| crystal | space group | system | functional | remark | surface formation energy [J m⁻²] |
|---|---|---|---|---|---|
| LiAgFe2Te4 | I-4 | (114) face | r2SCAN+rVV10 | may be polar | 0.47 |
| TiMnRuAl | F-43m | (331) face | r2SCAN+rVV10 | - | 2.41 |